DFT results

Calculations on the reaction N-InMe2* + N2H4 → N-InMe(NHNH2)* + CH4 (co-reactant's ligand exchange; following N-H* + InMe3 → N-InMe2* + CH4; the grafted In is bonded to one N and two NH2 of the surface) on β-phase Si3N4(0001) at coverages of 6.0 NH2 nm⁻² and 6.0 NH nm⁻² (simulation cell of area 1.50 nm²) with r2SCAN+rVV10 (remark: charges from the smooth valence density) yield an atoms-in-molecules (Bader) charge on the reacting indium in the activated complex of 1.56 e, an atoms-in-molecules (Bader) charge on the reacting carbon in the activated complex of -0.29 e, an atoms-in-molecules (Bader) charge on the reacting nitrogen in the activated complex of -0.92 e and an atoms-in-molecules (Bader) charge on the reacting hydrogen in the activated complex of 0.45 e.
Calculations on an isolated Au adatom on Rh(111) under 3% biaxial tensile strain with r2SCAN+rVV10 (remark: not checked against measurements; the slab's magnetism may be an artefact) yield a lowest-barrier direction's hop activation energy of 0.139 eV.
Calculations on the substitutional Zn-Cl pair (both on Cu sites) in copper in No. 225 (supercell of 108 sites, pair distance 3.60 Å, ideal sites 3.57 Å apart, 4 shared host neighbours) with r2SCAN meta-GGA yield a change in relaxation volume upon pair formation of 0.1 Å^3, a maximum host-atom displacement of 0.10 angstrom, a QTAIM atomic charge q(Zn) of 0.25 e, a minimum Zn-Cu distance of 2.54 angstrom, an off-center displacement of Zn of 0.01 angstrom and a QTAIM atomic charge q(Cl) of -0.61 e.
With r2SCAN meta-GGA, we obtain for Co incorporated on the Al sublattice (Co_Al) in Os-Al compound OsAl in No. 221 (chemical potentials bounded by the elemental phases or spontaneous vacancy formation, competing compounds not considered) (remark: not checked against measurements) a defect formation energy of dissolved Co, Os-rich chemical potentials, bulk Co reference of 0.71 eV and a defect formation energy of dissolved Co, Al-rich chemical potentials, bulk Co reference of 1.59 eV.
With HSE06 hybrid DFT, we obtain for the Li-Zn pair (Li_Al–Zn_Al) in w-aluminum nitride (charge -1, spin 1, about Cs symmetry, nucleus: N with 3 Al at 1.83 to 1.85 Å and 1 Li at 1.93 Å, 3.41 Å from the atom with the most spin, mean of 2 alike) a p-projected spin magnetization within the atom's PAW sphere of 0.038 electrons.
Calculations on the Al-Ti pair (Al_Hf–Ti_Hf) in hafnium oxide in No. 29 (charge 0, spin 1/2, about C1 symmetry, nucleus: Ti with 7 O at 1.84 to 2.70 Å, part of the defect, 2.7 Å from the atom with the most spin) with HSE06 hybrid DFT (remark: a lower, rearranged state exists; the electron may be partly the host's own) yield a Voronoi spin population of the atom of -0.005 electrons, a p-projected spin magnetization within the atom's PAW sphere of -0.001 electrons and a d-projected spin magnetization within the atom's PAW sphere of -0.006 electrons.
Calculations on the aqueous conversion of [Co(C6H12NO4)(H2O)2]⁺ (distorted octahedral, quartet, ligand bound by 2 alcohol OH, 1 amine N and 1 carboxyl O, protonated at coordinated alcohol O ×2) to [Co(C6H12NO4)(H2O)3]⁺ (octahedral, quartet, ligand bound by 1 alcohol OH, 1 amine N and 1 carboxyl O, protonated at alcohol O and coordinated alcohol O) (balanced by liquid water; ligand, in any protonation state: bicinate) with r2SCAN-D4/SMD//B3LYP-D4 with no outer waters (remark: not checked against measurements) yield a Gibbs energy change under standard-state conditions at 25 °C of 18.6 kJ/mol.
With HSE06 hybrid DFT, we obtain for an O vacancy near the interface of nitrided SiO2 on 4H-SiC(11-20) (2.6 Å into the amorphous SiO2 from interface 1, at a site bonded to 2 Si, Fermi level at the VBM of 4H-SiC, against O2 molecules) (remark: one site in one model; not checked against measurements) a formation energy of the defect with charge q = 0 of 5.25 eV.
With HSE06 ΔSCF on r2SCAN+rVV10 geometries, we obtain for a surface Zr atom (bonded to 6 O, and to S of the adsorbate; 1.1 Å below the adsorbate-free surface's top heavy atom) beside intact adsorbed MeSH on bare monoclinic ZrO2(-111) (coverage 0.75 per nm²) (remark: its lab check passed, but had no case like this; its calibration, in a metal, may not carry over; at best metastable, as a reacted form is lower; less sure for a transition metal in a compound) a BE(Zr 3d5/2) relative to E_vac of the surface prior to adsorption (single-line experimental calibration) of 186.85 eV.
Calculations on O2(ad) on a Ru(10-15) slab preloaded with 1.8 C5H4Et groups per nm² (A = 1.69 nm²) with rev-vdW-DF2 (remark: an adsorbed state may be short-lived; it may split as it lands) yield a sum of net atomic Bader charges over the adsorbate of -0.91 e, a ΔWF on adsorption of 0.27 eV and a largest harmonic frequency of the adsorbed species of 861 cm^-1.
Calculations on the C-P pair (C_Si–P_Si) in 4H-silicon carbide (Si_k–Si_k site pair, M(q = +1) = 0 μ_B, M(q = 0) = 1 μ_B) with r2SCAN meta-GGA (remark: one charge is never the lowest (negative U); such barriers missed their lab check, and real ones can be far lower) yield a classical hole capture barrier at charge 0 from the configuration coordinate diagram of 1.58 eV.
Calculations on the ligand transfer F* + Zn(acac)2 → acac* + ZnF(acac), which hands acac to a top Li atom (originally bonded to 5 F) on LiF(100) (1.18 nm² cell) with r2SCAN+rVV10 (remark: crowded by its periodic images) yield a zero-point correction to the adsorption energy before reaction of 0 eV.
Calculations on co-substituted layered hexagonal Al0.67Sc0.33N (no buckling allowed) with Zn at a cation fraction of 8.33% and O at an anion fraction of 8.33% (fully relaxed, single Al28Sc16Zn4N44O4 SQS) with HSE06 on r2SCAN+rVV10 geometries (remark: this method missed its lab check) yield a theoretical VBM–CBM gap (counting any defect levels) of 2.80 eV.
Calculations on the product-side complex on the gas-phase ligand-exchange pathway from MoH3Cl2 + SiH4 to MoH4Cl + SiH3Cl (doublet spin state) with PBE0-D3(BJ)//ωB97X-D3(BJ) (remark: not checked against measurements) yield a relative enthalpy ΔH at 298 K (isolated reactants taken as zero) of -19.4 kJ/mol.
Calculations on the ligand transfer F* + HCOOH → HCOO* + HF, which hands HCOO to a top Al atom (originally bonded to 4 F and 2 O) on AlOF in the amorphous phase (cell area 1.39 nm²) with ωB97M-V//r2SCAN+rVV10 (remark: not checked against measurements; one site of one small amorphous model; other bonds change too; the starting site has a lower form) yield an adsorption energy before reaction (negative if bound) of -1.93 eV and a ΔE from separated reactants to adsorbed products, prior to desorption of -0.27 eV.
With transition-state theory on ωB97M-V//r2SCAN+rVV10, we obtain for the ligand transfer F* + SiBr(CH3)3 → Br* + SiF(CH3)3, which hands Br to a top La atom (originally bonded to 9 F) on LaF3(0001) facet (cell area 1.33 nm²) (remark: r2SCAN+rVV10 missed its lab check on barriers) a log10 of the rate per empty site in s⁻¹ for gas-phase reactant at 1 Torr crossing the barrier at 150 °C of -1.7, a log10 of the rate per empty site in s⁻¹ for gas-phase reactant at 1 Torr crossing the barrier at 250 °C of -1.5, a log10 of the rate per empty site in s⁻¹ for gas-phase reactant at 1 Torr crossing the barrier at 350 °C of -1.2, a log10(k/s⁻¹) from the adsorbed state at 150 °C of 3.0, a log10(k/s⁻¹) from the adsorbed state at 250 °C of 4.6 and a log10(k/s⁻¹) from the adsorbed state at 350 °C of 5.6.